DFT results

With DFT (r2SCAN), we obtain for an excess bromine atom in a-TaN (in one cell, at the most stable site, with nearby atoms Ta 2.63, Ta 2.70, Ta 2.70, N 2.72, N 2.76, N 2.95, N 2.99, Ta 3.12 Å away) (remark: a most stable site has a host atom moved to another place, and a lower one may have been missed; a learned potential made the glass) a vibrational frequency of Br in the fixed host (lowest of three modes) of 136 cm⁻¹, a vibrational frequency of Br in the fixed host (middle of three modes) of 163 cm⁻¹ and a vibrational frequency of Br in the fixed host (highest of three modes) of 218 cm⁻¹.